reaction Co(Me-amd)2* → Co(CH3NC(CH3)NCH2)(Me-amd)* + H* on Co/Si-terminated CoSi(100) precovered with 2.6 Me-amd per nm², 1.56 nm² cell, Me-amd: N,N'-dimethylacetamidinate by harmonic transition-state theory on r2SCAN+rVV10//rev-vdW-DF2 (remark: the same calculation in rev-vdW-DF2 missed its lab check on clean surfaces' barriers; the surface itself rearranges; the energy of spin polarization is rev-vdW-DF2's; the layer rearranges into a higher form than its reference, and a lower one may exist; the slab's lower magnetic state isn't used; may be too fast, as any rise to the separated fragments isn't counted; may be bound too weakly, as this method favours another spin) => log10 of the forward rate constant in s⁻¹ (200 °C) 9.2, log10 of the forward rate constant in s⁻¹ (300 °C) 10.1, log10 of the forward rate constant in s⁻¹ (400 °C) 10.8
a-InZnO (In:Zn = 1:1), O atom (bonded to 1 In and 2 Zn; 2.96 Å from the defect) at interstitial H (charge +1; as a hydroxyl; nearest metals Zn at 2.5 Å, Zn at 2.6 Å, Zn at 2.6 Å, In at 2.6 Å and In at 2.8 Å) by r2SCAN (remark: not checked against measurements; a learned potential made the glass; without the cell's charged background, about 0.2 eV higher per unit of positive charge; with the core hole its sign may differ) => initial-state O 1s binding-energy shift (relative to its element's mean in the defect-free film) -0.36 eV, initial-state O 1s binding-energy shift (relative to the same atom without the defect) 0.04 eV
Ge, substitutional Sb dopant paired with H in an interstitial position, at the measured lattice, charge 0, atom: Sb with 4 Ge at 2.62 to 3.03 Å, part of the defect by HSE06 ΔSCF on r2SCAN geometries (remark: such values missed their lab check, which had only other elements; one k-point can split like atoms by about 0.3 eV) => core-level Sb 3d binding-energy shift (relative to Sb on Ge's site at charge +1) -0.81 eV
the reaction Cu(hfac)(cod)(g) + Al(CH3CH(CH2)CH3)3(g) → CuAl(s) + cod(g) + 1/3 CH3C(CH2)CH3(g) + 14/3 CH2CCH2(g) + 5/3 CO(g) + 1/3 H2O(g) + 6 HF(g), cod: 1,5-cyclooctadiene, hfac: hexafluoroacetylacetonate by optB88-vdW//rev-vdW-DF2 (remark: this method missed its lab check, putting depositions too far uphill) => electronic reaction energy 9.68 eV, reaction free energy with each gas at 1 bar (200 °C) -0.38 eV, reaction free energy with each gas at 1 bar (300 °C) -2.26 eV, reaction free energy with each gas at 1 bar (400 °C) -4.14 eV
HCO adsorbed on Ru(0001) precovered with 1.3 dmpd per nm², 1.59 nm² cell, dmpd: 2,4-dimethylpentadienyl by optB88-vdW//rev-vdW-DF2 (remark: the same calculation in rev-vdW-DF2 missed its lab check on clean surfaces; an adsorbed state may be short-lived) => formation energy (against CH4(g), H2O(g) and H2(g)) 1.01 eV
ZrO<sub>2</sub> (monoclinic, P21/c) with anion-site fractions of 1.56% N and 1.56% H, Zr<sub>32</sub>O<sub>62</sub>NH periodic cell, no epitaxial constraint, relaxed lattice by HSE06 (remark: not checked against measurements) => shortest edge of the pseudocubic cell 5.153 Å, middle edge of the pseudocubic cell 5.194 Å, longest edge of the pseudocubic cell 5.322 Å
the reaction Ni(CH3CH(CH3)NCHCHNC(CH3)CH3)* → Ni* + CH3CH(CH3)NCHCHNC(CH3)CH3* on Al-terminated Ni2Al3(10-11) by harmonic transition-state theory on rev-vdW-DF2 (remark: this method missed its lab check on barriers) => log10 of the forward rate constant in s⁻¹ (200 °C) 7.4, log10 of the forward rate constant in s⁻¹ (300 °C) 8.3, log10 of the forward rate constant in s⁻¹ (400 °C) 9.0, log10 of the backward rate constant in s⁻¹ (300 °C, per site at unit coverages) 4.4
aqueous cleavage of the Ti-N bond of Ti(OOH)(OH)2-NHTi(OH)3 (a cluster model of titanium nitride in peroxide) by HO2⁻ (keeping its O-O bond), 3 additional explicit water molecules, 1 M etchant, pathway in which the metal first binds the incoming group by LC-ωPBE-D3(BJ)/SMD//B3LYP-D4 (remark: this method missed its lab check; includes the metal's uptake of water; the metal may hold too few waters; forms with a further bridge, which can be much lower, were left out) => Gibbs energy of the fourth intermediate relative to the separated reactants (with the bond whole and a new group other than water on the metal, 25 °C) -103.6 kJ/mol, Gibbs energy of the fourth transition state relative to the separated reactants (Ti-N breaks, 25 °C) -56.3 kJ/mol, Gibbs energy of the product complex relative to the separated reactants (25 °C) -147.5 kJ/mol
baddeleyite (O<sub>2</sub>Zr), C atom occupying an O lattice site paired with a Ga atom occupying a Zr lattice site, charge +2, spin 1/2, on the O site with 3 Zr at a mean 2.09 Å, about C1 symmetry, nucleus: O with 1 C at 1.34 Å and 2 Zr at 2.10 to 2.40 Å, 1.34 Å from the atom with the most spin by r2SCAN on HSE06 geometries (remark: in a test radical the isotropic part was over 25% off the all-electron value) => isotropic ¹⁷O hyperfine coupling a -20.5 MHz, axial ¹⁷O hyperfine coupling b (A∥ = a + 2b) -18.5 MHz
4H-CSi, Nb atom occupying a Si lattice site, lowest-energy configuration for each charge state by DD-r2SCAN (remark: not checked against measurements) => transition level above valence band (+1/0) 2.22 eV, pressure coefficient of the transition level's height above the valence band (+1/0) 9 meV/GPa, pressure coefficient of the transition level's depth below the conduction band (+1/0) -6 meV/GPa
zinc-blende BN, B-on-N antisite, charge -1, spin 1/2, about C3v symmetry, nucleus: N with 4 B at 1.56 Å, 5.18 Å from the atom with the most spin, mean of 3 alike by DD-PBE0 on HSE06 geometries => isotropic ¹⁴N hyperfine coupling a 1.08 MHz, axial ¹⁴N hyperfine coupling b (A∥ = a + 2b) 0.28 MHz, quadrupole coupling eQVzz/h of ¹⁴N -0.04 MHz, net spin on the atom (in its Voronoi cell) 0.004 electrons
MgO, Ga atom occupying a Mg lattice site paired with a Mg vacancy, charge +2, spin 3/2, about C2v symmetry, nucleus: O with 6 Mg at 2.09 to 2.14 Å, 5.12 Å from the atom with the most spin, mean of 2 alike by DD-PBE0 on HSE06 geometries => isotropic ¹⁷O hyperfine coupling a -0.78 MHz, axial ¹⁷O hyperfine coupling b (A∥ = a + 2b) -1.54 MHz, quadrupole coupling eQVzz/h of ¹⁷O -0.72 MHz, net spin on the atom (in its Voronoi cell) 0.025 electrons